Al2Ru in Fddd, uniaxial strain ∥ [100]: -2% / PET-MAD-S 1.6 (machine-learned potential) / softest optical mode frequency at q = 0 (negative if unstable) 131.5 cm^-1
GeInSbSe4 in I-4m2 / PET-OMat-S (machine-learned potential) / softest optical mode frequency at q = 0 (negative if unstable) -151.6 cm^-1
δ-titanium mononitride, +2% biaxial strain in (001), no Poisson relaxation / PET-MAD-S 1.6 (machine-learned potential) / softest optical mode frequency at q = 0 (negative if unstable) 479.7 cm^-1
MgO (magnesia) in Fm-3m, +3% [111] uniaxial strain, lateral dimensions fixed / PBEsol / softest optical mode frequency at q = 0 (negative if unstable) 364.3 cm^-1 / average ε∞ 3.207 / n_avg (long-wavelength limit, mean over directions) 1.791 / extraordinary minus ordinary refractive index 0.014 [observed: unstrained MgO (Fm-3m): electronic permittivity = 2.95 (square of refractive index), refractive index = 1.74 (mean index)]
PtSiTi in Pnma, (001) in-plane biaxial strain of +1.6% / PBE / softest optical mode frequency at q = 0 (negative if unstable) 69.03 cm^-1
CMn6NNi2 in P4/mmm / PET-OMat-S (machine-learned potential) / softest optical mode frequency at q = 0 (negative if unstable) 99.60 cm^-1
ordered In0.5Ga0.5As in P3m1, (0001) in-plane biaxial strain of +0.8% / r2SCAN / softest optical mode frequency at q = 0 (negative if unstable) 38.29 cm^-1
AgBiLi6O6 in R-3m / PBE / softest optical mode frequency at q = 0 (negative if unstable) -59.13 cm^-1
PdTe2 (palladium ditelluride) in Pa-3 / r2SCAN / softest optical mode frequency at q = 0 (negative if unstable) 62.02 cm^-1
InGaSb2 in P3m1, at 2 GPa / LDA / softest optical mode frequency at q = 0 (negative if unstable) 28.33 cm^-1
wurtzite GaSb in P63mc / PET-OMat-S (machine-learned potential) / softest optical mode frequency at q = 0 (negative if unstable) 39.84 cm^-1
BGa5N3P3 in Cm / MACE-MPA-0 (machine-learned potential) / softest optical mode frequency at q = 0 (negative if unstable) -377.0 cm^-1
O5SnZn4 in R3m / MACE-MPA-0 (machine-learned potential) / softest optical mode frequency at q = 0 (negative if unstable) 25.09 cm^-1
ordered AlAs0.5Sb0.5 in P3m1 / SevenNet-0 (machine-learned potential) / softest optical mode frequency at q = 0 (negative if unstable) 66.77 cm^-1
O6PbSrZr2 in I-42m / MACE-MPA-0 (machine-learned potential) / softest optical mode frequency at q = 0 (negative if unstable) -91.66 cm^-1
MgPb in P4/mmm, (001) in-plane biaxial strain of +2.4% / PBE / softest optical mode frequency at q = 0 (negative if unstable) 135.7 cm^-1
CuPt-ordered Ga0.5Al0.5As, uniaxial strain ∥ [0001]: +2.4% / GFN1-xTB (tight binding) / softest optical mode frequency at q = 0 (negative if unstable) 47.12 cm^-1
HfPtS4 in P2/m, (100) in-plane biaxial strain of -0.75% / PBE+D3(BJ) / softest optical mode frequency at q = 0 (negative if unstable) -82.59 cm^-1
Cl2KTl in P-3m1 / MACE-MPA-0 (machine-learned potential) / softest optical mode frequency at q = 0 (negative if unstable) 20.68 cm^-1
Li2TaNbO6 in R-3 / SevenNet-l3i5+D3(BJ) (machine-learned potential) / softest optical mode frequency at q = 0 (negative if unstable) -81.19 cm^-1
ordered Si0.5Ge0.25Sn0.25 in P-4m2, uniaxial strain ∥ [001]: -2% / LDA / softest optical mode frequency at q = 0 (negative if unstable) 67.00 cm^-1
CdCl2-type nickel dichloride, (0001) in-plane biaxial strain of +2% / LDA / softest optical mode frequency at q = 0 (negative if unstable) 183.9 cm^-1
BN3ScY in Imm2 / PET-OMat-S (machine-learned potential) / softest optical mode frequency at q = 0 (negative if unstable) -747.8 cm^-1
ordered Sn0.125Si0.375Ge0.5 in P-43m, (001) in-plane biaxial strain of -2% / PBEsol / softest optical mode frequency at q = 0 (negative if unstable) 58.00 cm^-1
CdK2Se4Si in I-4 / PET-OMAD-S (machine-learned potential) / softest optical mode frequency at q = 0 (negative if unstable) 30.21 cm^-1
La2S2Te in P-3m1, on the lattice of Nd2S2Te / SevenNet-0 (machine-learned potential) / softest optical mode frequency at q = 0 (negative if unstable) 68.23 cm^-1
NaSb in P4/mmm / PBEsol / softest optical mode frequency at q = 0 (negative if unstable) 114.1 cm^-1
Mg2O3Zn in I4/mmm / rigid-ion Morse (force field) / softest optical mode frequency at q = 0 (negative if unstable) 168.8 cm^-1
CN4Ti2W3 in P3m1 / PET-MAD-S 1.6 (machine-learned potential) / softest optical mode frequency at q = 0 (negative if unstable) 76.26 cm^-1
Al4PAs3 in Amm2, +1.8% shear strain between [001] and [010] / GFN1-xTB (tight binding) / softest optical mode frequency at q = 0 (negative if unstable) 47.15 cm^-1
B3Ru2 in P6_3/mmc, (0001) in-plane biaxial strain of +0.5% / PBEsol / softest optical mode frequency at q = 0 (negative if unstable) 123.0 cm^-1
Ga2InP2Sb in P3m1 / PET-OMAD-S (machine-learned potential) / softest optical mode frequency at q = 0 (negative if unstable) 40.27 cm^-1